Formula & Symmetry & Functional & Result \\
\hline
CeScSi-type TiGdGe & - & DFT-r2SCAN & states at the Fermi level 0.32 per eV per atom \\
tetragonal TlKPo2 & No. 140 & r²SCAN+rVV10 & volume 36.3 Å³/atom \\